Computed values

Crystal	Symmetry	System	observed	Theory	Remark	Result
trigonal S5 Se3 Sn2 Zr2	P3m1, No. 156	-	-	HSE06+D3(BJ)	-	theoretical max. energy gap near EF 1.282 eV; theoretical electronic gap between occupied and empty levels 1.282 eV
YPd3Ga4	P4/mmm	Zn substituting for Ga, 1 in 16	-	PBEsol	-	electronic density of states near the Fermi level (within about 0.4 eV) 0.473 states/eV per atom
Ta4NbC4	I4/m	-	-	r2SCAN	-	V/N 12.2 Å³ per atom
tetragonal niobium tetrafluoride (NbF4)	I4/mmm, No. 139	2D form, 1L nanosheet	-	PBEsol+DMFT	-	largest persistent d-electron local moment in the paramagnet 0.940 Bohr magnetons; largest unscreened (instantaneous) d-shell local moment 1.361 Bohr magnetons
Ba2SeTe	R-3m	-	-	LDA	doubtful: it includes the strain energy of another functional's geometry	formation energy from the elements -1.90 eV per atom
tetragonal Ti17CuAg9 intermetallic	I4mm, No. 107	-	-	r2SCAN+D3(BJ)+SOC	-	electronic density of states near the Fermi level (within about 0.4 eV) 0.714 states/eV per atom
cubic yttrium indium oxide Y3InO	Pm-3m, No. 221	Sn(In), substituted fraction x = 1/8	-	SevenNet-0 (machine-learned potential)	-	substitution energy E_sub -0.52 eV
rhombohedral BaSc2Ni9 intermetallic	R-3m, No. 166	-	-	r2SCAN	-	electronic density of states near the Fermi level (within about 0.4 eV) 0.881 states/eV per atom; spin polarization P close to the Fermi level -37.05 %; largest atomic spin magnetic moment 0.342 Bohr magnetons
tetragonal hafnium germanide Hf2Ge(101) surface	I4/mcm, No. 140	8.2 Å thick	-	LDA	-	work function φ 3.56 eV
tetragonal V2Pd3 intermetallic	I4/mmm, No. 139	(110)-oriented surface, 3.8 Å thick	-	PBEsol	-	electronic density of states near the Fermi level (within about 0.2 eV) 1.326 states/eV per atom
tetragonal Ni12In2AlGa intermetallic	I4/mmm, No. 139	-	-	SevenNet-l3i5 (machine-learned potential)	-	polycrystalline transverse sound velocity 2.578 km/s; Debye temperature from elastic wave velocities 374.8 K
hexagonal-diamond germanium	P63/mmc, No. 194	Be(Ge), 6.25% Be doping	-	r2SCAN	-	spectral reflectance at 589 nm 35.56 %; refractive index n (λ = 589 nm) 3.813; optical constant k at λ = 589 nm 0.708; refractive index n (λ = 193 nm) 0.994; optical constant k at λ = 193 nm 2.664
kotulskite (palladium monotelluride)	P63/mmc, No. 194	(11-20)-oriented surface, 6.2 Å thick	-	HSE12s	doubtful: it includes the strain energy of another functional's geometry	γ_surf 0.45 J/m2
tetragonal titanium niobium carbide TiNb4C4	I4/m, No. 87	-	-	HSE06	-	theoretical energy band gap 0.00 eV
rhombohedral aluminum nitride (AlN)	R3m, No. 160	C(N) (site 2 of 5), substituted fraction x = 1/35	-	PBEsol	-	substitution energy E_sub 5.15 eV
InCrO3	Pnma	(001) surface, 5.2 Å film	-	HSE06	not the ground state	average nearest-neighbour interatomic distance 1.959 Å; height difference between the highest and lowest nuclei in the film 4.200 Å; separation of the closest pair of atoms 1.899 Å
tetragonal Fe4Pt4Ni intermetallic	I4/mmm, No. 139	(100)-oriented surface, 8.1 Å thick	-	HSE06	doubtful: the run may have ended in a false, metastable or unconverged electronic or spin state	electronic density of states near the Fermi level (within about 0.2 eV) 0.430 states/eV per atom; spin polarization P close to the Fermi level -39.40 %; largest atomic spin magnetic moment 3.434 Bohr magnetons
tetragonal VPd9Sn2 intermetallic	P4/mmm, No. 123	In(Sn), substituted fraction x = 1/4	-	MS-PBEl	doubtful	net spin magnetisation per cell 2.22 Bohr magnetons
polar orthorhombic zirconium dioxide	-	H(O) (4-fold site), 6.25% H doping	ZrO2 (phase not stated): band gap 5.8 eV (gate oxide)	PBEsol	-	theoretical max. energy gap near EF 3.158 eV; theoretical electronic gap between occupied and empty levels 0.000 eV
Y3Mn3S8	R-3m	-	-	LDA	not the ground state	electronic density of states near the Fermi level (within about 0.4 eV) 0.182 states/eV per atom; spin polarization P close to the Fermi level 90.19 %; largest atomic spin magnetic moment 4.549 Bohr magnetons
rhombohedral Sc2Pt3Al intermetallic	R-3m, No. 166	Sc(Al)^{0}, 24-site supercell	-	r2SCAN	-	mean outward relaxation of the nearest neighbours around the defect 0.049 Å; largest displacement of a host atom 0.057 Å
tetragonal niobium selenide Nb3Se2	I4/mmm, No. 139	-	-	r2SCAN+D3(BJ)	-	a 3.394 Å; unit-cell parameter c 16.72 Å; theoretical density 7.530 g/cm3; average nearest-neighbour interatomic distance 2.699 Å; avg. interlayer spacing 8.359 Å
trigonal Mg4 S5 Se3 Zn4	P3m1, No. 156	In(Zn) (site 4 of 4), substituted fraction x = 1/12	-	PBEsol	doubtful	substitution energy E_sub 1.54 eV
tetragonal TiNi6Al intermetallic	P4/mmm, No. 123	-	-	AM05	-	electronic density of states near the Fermi level (within about 0.4 eV) 0.804 states/eV per atom